{"compound": "Ru/NiSi(010), MnP-type substrate, one adsorbed Ru atom per cell", "system": "lateral cell area of 114 Å²", "method": "r2SCAN", "mean Ni-Ru bond length between added atoms and the substrate [Å]": 2.66, "mean Si-Ru bond length between added atoms and the substrate [Å]": 2.35}